| crystal | case | functional | remark | result |
|---|---|---|---|---|
| methylated a-SiO2 slab modeling SiOCH, bearing 2.8 Si-CH3 groups and 1.4 OH groups per nm² | reaction O-H* + SiMe(NMe2)3 → O-SiMe(NMe2)2* + HNMe2 (SiMe(NMe2)3 = tris(dimethylamino)(methyl)silane), 1.45 nm² cell, gas at 10 Pa | transition-state theory on HSE06-D3(BJ)//r2SCAN+rVV10 | r2SCAN+rVV10 missed its lab check on sticking probabilities; one patch of a glass that a learned potential made; the slab may have a lower form | log10 of the net rate per site in s⁻¹ at 150 °C, ignoring competing reactions -2.1; log10 of the net rate per site in s⁻¹ at 250 °C, ignoring competing reactions -2.4; log10 of the net rate per site in s⁻¹ at 350 °C, ignoring competing reactions -2.6; log10 of the net rate per site in s⁻¹ at 450 °C, ignoring competing reactions -2.8 |
| a-Si3N4 with an areal density of 4.3 per nm² for NH2 and 4.3 per nm² for NH | reaction MoO2Br2 → MoO2Br2* (in which the surface's Si-N bond parts) at a full inhibitor layer of acetylacetone (enol) (bound by Hacac + NH2* → C5H7O2* + NH3; 3.4 per nm²), less one molecule per cell,, 1.16 nm² cell, gas at 10 Pa | transition-state theory on HSE06-D3(BJ)//r2SCAN+rVV10 | not checked against measurements; an unconfirmed saddle; its edge-sharing tetrahedra may be unusually reactive; one patch of a glass that a learned potential made; the slab has a lower form; with estimated vibrations | log10 of the net rate per site in s⁻¹ at 250 °C, ignoring competing reactions -9.7; log10 of the net rate per site in s⁻¹ at 400 °C, ignoring competing reactions -7.6; log10 of the net rate per site in s⁻¹ at 550 °C, ignoring competing reactions -6.6 |
| a-Al2O3 with a surface OH coverage of 7.2 per nm² | reaction [C2F3O2]* + MoO2Cl2 → Cl* + [C2F3O2]MoO2Cl* at a full inhibitor layer of CF3COOH (bound by CF3COOH + OH* → C2O2F3* + H2O; 3.6 per nm²), less one molecule per cell,, 1.11 nm² cell, gas at 10 Pa | transition-state theory on ωB97M-V//r2SCAN+rVV10 | not checked against measurements; in the adsorbed product the ligand only bridges to the surface; one patch of a glass that a learned potential made; the product can fall back, so it assumes a further step that takes 1 s; the slab has a lower form; with estimated vibrations | log10 of the net rate per site in s⁻¹ at 250 °C, ignoring competing reactions -16.0; log10 of the net rate per site in s⁻¹ at 400 °C, ignoring competing reactions -15.7; log10 of the net rate per site in s⁻¹ at 550 °C, ignoring competing reactions -15.5 |
| bare Ru(0001) | reaction Ta(NtBu)(NMe2)3 → Ta(NtBu)(NMe2)2* + NMe2* (Ta(NtBu)(NMe2)3 = (tert-butylimido)tris(dimethylamido)tantalum) at a full inhibitor layer of (dimethylamino)trimethylsilane (bound by SiMe3(NMe2) → SiC5H14N* + ½ H2; 1.9 per nm²), 1.57 nm² cell, gas at 10 Pa | transition-state theory on rev-vdW-DF2//r2SCAN+rVV10 | not checked against measurements; from a constrained structure, not a true saddle; the inhibitors move aside, over an unknown barrier; the product can fall back, so it assumes a further step that takes 1 s; with estimated vibrations | log10 of the net rate per site in s⁻¹ at 150 °C, ignoring competing reactions -36.3; log10 of the net rate per site in s⁻¹ at 250 °C, ignoring competing reactions -33.0; log10 of the net rate per site in s⁻¹ at 350 °C, ignoring competing reactions -30.7 |
| bare W(110) | reaction [C2H3O2]* + WCl5 → Cl* + [C2H3O2]WCl4* at a full inhibitor layer of acetic acid (bound by AcOH → C2H3O2* + ½ H2; 7.4 per nm²), less one molecule per cell,, 1.48 nm² cell, gas at 10 Pa | transition-state theory on rev-vdW-DF2//r2SCAN+rVV10 | not checked against measurements; a structure isn't fully relaxed; an upper limit; each molecule is taken to wait as the bound ion; from a constrained structure, not a true saddle; the adsorbed precursor is ionized, so this holds only at about one per cell; the final products' energy is unknown; the true top may be higher; with estimated vibrations | log10 of the net rate per site in s⁻¹ at 250 °C, ignoring competing reactions -12.3; log10 of the net rate per site in s⁻¹ at 400 °C, ignoring competing reactions -9.7; log10 of the net rate per site in s⁻¹ at 550 °C, ignoring competing reactions -8.0 |
| a-HfO2 with a surface OH coverage of 6.7 per nm² | reaction C4H7O2* + H* → nPrCOOH at a full inhibitor layer of butanoic acid (bound by nPrCOOH + OH* → C4H7O2* + H2O; 5.0 per nm²), 1.19 nm² cell | transition-state theory on HSE06-D3(BJ)//r2SCAN+rVV10 | r2SCAN+rVV10 missed its lab check on layers' densities and losses; one patch of a glass that a learned potential made; the loss may only thin the layer | log10 of the net rate per site in s⁻¹ at 150 °C, ignoring competing reactions -10.9; log10 of the net rate per site in s⁻¹ at 250 °C, ignoring competing reactions -5.1; log10 of the net rate per site in s⁻¹ at 350 °C, ignoring competing reactions -1.2; log10 of the net rate per site in s⁻¹ at 450 °C, ignoring competing reactions 1.6 |